Computed values

formula & symmetry & system & theory & remark & result \\
\hline
gaseous MoO2(Me-amd)2 & - & name: bis(N,N'-dimethylacetamidinato)dioxomolybdenum & G0W0@ωB97X-D3(BJ)//ωB97X-D3(BJ) & not checked against measurements & E$_B$ of occupied level 7 (numbered from the HOMO, degenerate levels grouped) 11.2 eV; E$_B$ of occupied level 8 (numbered from the HOMO, degenerate levels grouped) 11.3 eV; E$_B$ of occupied level 9 (numbered from the HOMO, degenerate levels grouped) 11.8 eV; E$_B$ of occupied level 10 (numbered from the HOMO, degenerate levels grouped) 12.4 eV; E$_B$ of occupied level 11 (numbered from the HOMO, degenerate levels grouped) 12.7 eV; E$_B$ of occupied level 12 (numbered from the HOMO, degenerate levels grouped) 13.0 eV \\
shorted Hf$_{0.5}$Zr$_{0.5}$O$_2$-based FeCAP (Pca21 phase, (111) orientation) with Pt(111) electrodes & - & 6 cation planes thick, ordered alloy, fcc Pt strained to fit the film, abrupt single-domain model, polarization counted from cubic fluorite, with Y in place of all the outermost cations and 1/2 O removed for each outermost cation at its top interface, at the bottom electrode & PBEsol with a finer k-mesh on r2SCAN+rVV10 geometries & the same calculation in r2SCAN+rVV10 missed its lab check; an electrode reconstructed; includes any change in the interface's bonding & change in the interfacial barrier E$_C$ − E$_F$ on ferroelectric switching (P away from minus toward the electrode) -0.05 eV \\
the aqueous cleavage of the Si-N bond of Si(OH)3-NHSiH3 (a cluster model of silicon nitride) by acid hydrolysis with H3O⁺ & - & 4 further explicit waters, etchant at 1 mol/L, associative path & LC-ωPBE-D3(BJ)/SMD//B3LYP-D4 & this method missed its lab check & Gibbs energy change ΔG for forming the prereaction complex from the separated reactants at 25 °C 19.8 kJ/mol; ΔG‡(TS1) vs. separated reactants (Si–O formation, 25 °C) 36.1 kJ/mol; relative Gibbs energy of intermediate 1 (adduct, 25 °C, separated reactants = 0) 10.7 kJ/mol; free energy of intermediate 2 (an adduct) with respect to the isolated reactants at 25 °C 27.6 kJ/mol; free energy of the third transition state (Si-N bond breaking) with respect to the isolated reactants at 25 °C 34.3 kJ/mol; Gibbs free energy of the product complex relative to the separated reactants at 25 °C -32.8 kJ/mol \\
amorphous oxide of In and Zn in the atomic ratio 2:1 & - & O atom (of a hydroxyl; neighbours In at 2.21 Å (which has 5 O), In at 2.25 Å (6 O), In at 2.45 Å (6 O); H at 0.975 Å; 0.98 Å from the defect) at interstitial H (charge +1; as a hydroxyl; nearest metals In at 2.6 Å, In at 2.6 Å, In at 2.6 Å, In at 2.7 Å and Zn at 2.8 Å), broadening = 1 eV, energy calibrated to expt. ZnO peak & LAK with a full core hole on r2SCAN geometries & such values missed their lab check; a learned potential made the glass; includes a lasting rearrangement of the glass & X-ray absorption onset E$_{onset}$ at the O K edge (0.25 Mb criterion) 533.11 eV; normalized first moment of the O K-edge XAS spectrum over 528–548 eV 539.19 eV; oxygen K-edge absorption peak energy (1st of 3 peaks) 535.6 eV; photon energy of O K-edge absorption peak 2 of 3 538.3 eV; position of the 3rd of 3 oxygen K-edge X-ray absorption peaks 546.2 eV \\
hexagonal La$_2$O$_3$ & - & carbon-for-oxygen substitution, overall spin moment 1 μB when the defect charge is +1, 2 μB when it is 0, metastable arrangement when it is +1 & DFT-HSE06 & one charge is never the lowest (negative U); a lower electronic state was found & mass-weighted lattice relaxation ΔQ between the +1 and 0 charge states 2.66 amu^½ Å; max. atomic displacement, +1/0 0.11 Å \\
amorphous In-Ga-Zn-O (In:Ga:Zn = 2:3:1) & - & Zn atom (bonded to 5 O at 1.90 to 2.37 Å), no defects, quench #3 & DFT-r2SCAN & such values missed their lab check; a learned potential made the glass & ⁶⁷Zn quadrupolar coupling constant C_Q -23.2 MHz; quadrupole asymmetry parameter η 0.49 \\
m-HfO$_2$ & - & fluorine-for-oxygen substitution paired with a sulfur-for-oxygen substitution, charge -1, on the O site with 3 Hf at 2.04 to 2.14 Å, atom: Hf with 5 O at 2.12 to 2.21 Å, 1 F at 2.36 Å and 1 S at 2.36 Å, 2.2 Å from the defect & DFT-r2SCAN & - & QTAIM atomic charge of Hf in the ground state 2.20 e; Bader charge difference Δq of Hf (defective minus pristine crystal) -0.45 e \\
cubic Mo & Im$\bar{3}$m, No. 229 & decohesion at a (100) layer of scandium atoms substituting for molybdenum, Sc areal density 2.52 nm⁻², i.e. 1 per 4 in-plane primitive cells, uncharged cell, interlayer spacing 1.58 Å at the cut & DFT-r2SCAN & not checked against measurements; r2SCAN probably overstates the clean faces' magnetism & relaxed W$_{sep}$ (total for the two surfaces) 6.17 J/m^2 \\